Computed values

Cs2Rb3Br3F2 [I4/mmm] | r2SCAN+rVV10 | n-type DOS effective mass 0.47 m_0 | effective density of states for electrons at T = 300 K 8e+18 cm⁻³ | energy offset of the second conduction band from the first 0.88 eV | effective mass (holes) 6.0 m_0 | hole DOS effective mass 9.8 m_0 | effective DOS N_v (T = 300 K) 7.7e+20 cm⁻³
lanthanum titanium oxynitride [P1] | r2SCAN | n-type DOS effective mass 2.3 m_0 | effective density of states for electrons at T = 300 K 8.6e+19 cm⁻³ | energy offset of the second conduction band from the first 0.35 eV | effective mass (holes) 0.72 m_0 | hole DOS effective mass 1.4 m_0 | effective DOS N_v (T = 300 K) 4.3e+19 cm⁻³
FeTa3(PO4)6 [R3] | r2SCAN+U | n-type DOS effective mass 22 m_0 | effective density of states for electrons at T = 300 K 2.6e+21 cm⁻³ | energy offset of the next same-spin conduction band 0.00 eV | energy offset to the CBM of the other spin channel 0.86 eV | effective mass (holes) 10 m_0 | hole DOS effective mass 12 m_0
C17H16N4O2 [P-1] | r2SCAN+rVV10 | n-type DOS effective mass 2.1 m_0 | effective density of states for electrons at T = 300 K 7.9e+19 cm⁻³ | energy offset of the second conduction band from the first 0.01 eV | effective mass (holes) 2.9 m_0 | hole DOS effective mass 5.5 m_0 | effective DOS N_v (T = 300 K) 3.2e+20 cm⁻³
Ba4SrS5 [Immm] | r2SCAN+rVV10 | n-type DOS effective mass 0.99 m_0 | effective density of states for electrons at T = 300 K 2.5e+19 cm⁻³ | energy offset of the second conduction band from the first 0.02 eV | effective mass (holes) 0.93 m_0 | hole DOS effective mass 2.6 m_0 | effective DOS N_v (T = 300 K) 1.1e+20 cm⁻³
copper oxychloride [C2/m] | r2SCAN | n-type DOS effective mass 1.9 m_0 | effective density of states for electrons at T = 300 K 6.8e+19 cm⁻³ | energy offset of the next same-spin conduction band 0.55 eV | energy offset to the CBM of the other spin channel 0.11 eV | effective mass (holes) 3.2 m_0 | hole DOS effective mass 2.0 m_0
Cu2(NO3)4·5H2O [C2/c] | r2SCAN+rVV10 | n-type DOS effective mass 32 m_0 | effective density of states for electrons at T = 300 K 4.6e+21 cm⁻³ | energy offset of the next same-spin conduction band 0.00 eV | effective mass (holes) 4.1 m_0 | hole DOS effective mass 9.8 m_0 | effective DOS N_v (T = 300 K) 7.7e+20 cm⁻³
RbGeIO6 [P312] | r2SCAN | n-type DOS effective mass 0.68 m_0 | effective density of states for electrons at T = 300 K 1.4e+19 cm⁻³ | energy offset of the second conduction band from the first 3.17 eV | effective mass (holes) 18 m_0 | hole DOS effective mass 33 m_0 | effective DOS N_v (T = 300 K) 4.8e+21 cm⁻³
SnGeO4 [Cmmm] | r2SCAN | n-type DOS effective mass 0.23 m_0 | effective density of states for electrons at T = 300 K 2.7e+18 cm⁻³ | energy offset of the second conduction band from the first 4.57 eV | effective mass (holes) 1.5 m_0 | hole DOS effective mass 1.5 m_0 | effective DOS N_v (T = 300 K) 4.4e+19 cm⁻³
C7H6AuCl3N2 [Cc] | r2SCAN+rVV10 | n-type DOS effective mass 4.4 m_0 | effective density of states for electrons at T = 300 K 2.3e+20 cm⁻³ | energy offset of the second conduction band from the first 0.00 eV | effective mass (holes) 6.3 m_0 | hole DOS effective mass 5.6 m_0 | effective DOS N_v (T = 300 K) 3.3e+20 cm⁻³
K3LaU2S6 [C2/m] | r2SCAN+rVV10 | n-type DOS effective mass 0.58 m_0 | effective density of states for electrons at T = 300 K 1.1e+19 cm⁻³ | energy offset of the next same-spin conduction band 0.45 eV | energy offset to the CBM of the other spin channel 0.32 eV | effective mass (holes) 2.5 m_0 | hole DOS effective mass 6.5 m_0
KPu(AsO4)2 [C2/m] | r2SCAN | n-type DOS effective mass 16 m_0 | effective density of states for electrons at T = 300 K 1.6e+21 cm⁻³ | energy offset of the next same-spin conduction band 0.10 eV | energy offset to the CBM of the other spin channel 0.93 eV | effective mass (holes) 3.4 m_0 | hole DOS effective mass 2.4 m_0
CaMn2PN [Cmcm] | r2SCAN | n-type DOS effective mass 2.3 m_0 | effective density of states for electrons at T = 300 K 8.6e+19 cm⁻³ | energy offset of the next same-spin conduction band 0.14 eV | effective mass (holes) 0.73 m_0 | hole DOS effective mass 2.0 m_0 | effective DOS N_v (T = 300 K) 6.9e+19 cm⁻³
LiAgPdCl6 [P42nm] | r2SCAN | n-type DOS effective mass 1.7 m_0 | effective density of states for electrons at T = 300 K 5.4e+19 cm⁻³ | energy offset of the second conduction band from the first 0.00 eV | effective mass (holes) 3.1 m_0 | hole DOS effective mass 10 m_0 | effective DOS N_v (T = 300 K) 8.3e+20 cm⁻³
Ca6HfS8 [Fm-3m] | r2SCAN | n-type DOS effective mass 1.5 m_0 | effective density of states for electrons at T = 300 K 4.8e+19 cm⁻³ | energy offset of the second conduction band from the first 0.00 eV | effective mass (holes) 1.4 m_0 | hole DOS effective mass 2.6 m_0 | effective DOS N_v (T = 300 K) 1e+20 cm⁻³
PbMn(PO4)2 [C2/m] | r2SCAN+U | n-type DOS effective mass 7.3 m_0 | effective density of states for electrons at T = 300 K 4.9e+20 cm⁻³ | energy offset of the next same-spin conduction band 0.22 eV | effective mass (holes) 2.8 m_0 | hole DOS effective mass 4.6 m_0 | effective DOS N_v (T = 300 K) 2.4e+20 cm⁻³